First-principles data

At the r²SCAN level, La6Co2Pt (space group P-31m) shows a calculated band-gap energy of 0.00 eV. According to optB88-vdW, LiCdBr3 (space group C2/m) has an enthalpy of formation of -1.39 eV atom⁻¹. At the LDA level, CaLa5S8 (space group I-4) shows a N(E) within ~0.4 eV of EF of 0.568 states/eV per atom. According to r2SCAN+D4, InSH (space group Pm) (+2% uniaxial strain along [001]) has a mh* (harmonic average over directions) of 2.533 m_e. At the EAM (force field) level, AlCu7 (space group P-6m2) shows a V/N of 12.5 Å³/atom. At the HSE12s level, MnIrCoGe (space group F-43m) shows a lowest zone-center optical phonon frequency (negative if imaginary) of 164.5 cm⁻¹. According to GGA-PBEsol, SrCa3SiGe (space group Cm) has a calculated band-gap energy of 0.32 eV. At the HSE12s level, Sc4ZrZn5 (space group P4/mmm) shows a calculated band-gap energy of 0.00 eV. At the optPBE-vdW level, AsS2 (space group C2/m) shows a V/N of 24.4 Å³/atom. According to r²SCAN, Nb5CrMn4 (space group P4/mmm) has a total magnetic moment per atom of 0.07 μ_B/atom. According to MEAM (force field), Co3Ni (space group I4/mmm) (+2% uniaxial strain along [110], other dimensions held) has an elastic strain energy of 4.468 meV atom⁻¹ and a uniaxial stress σ (positive in tension) of 6.274 GPa. At the HSE06 level, Hf2Si (space group I4/mcm) shows a N(E) within ~0.2 eV of EF of 0.261 states/eV per atom, an isotropic shear modulus μ (Hill approximation) of 109.7 GPa, an E_VRH of 263.8 GPa, an elastic stiffness constant C11 of 279.8 GPa, an elastic stiffness constant C12 of 85.50 GPa and an elastic stiffness constant C13 of 78.12 GPa. According to HSE06, C14 TiCr2 (-3% biaxial strain in the (0001) plane) has a N(E) within ~0.4 eV of EF of 0.465 states/eV per atom, an elastic strain energy of 26.71 meV atom⁻¹ and a mean in-plane normal stress in the tension-positive convention of -10.82 GPa. At the GGA-PBEsol level, Zr8Pt (space group I4/mmm) shows an enthalpy of formation of -0.20 eV atom⁻¹. At the GGA-PBEsol level, AgAuGa2Se8 (space group P-1) shows a N(E) within ~0.4 eV of EF of 0.374 states/eV per atom. According to rev-vdW-DF2, ordered VPtSe2.5Te1.5 (space group P3m1) (no spin) has a V/N of 22.5 Å³/atom.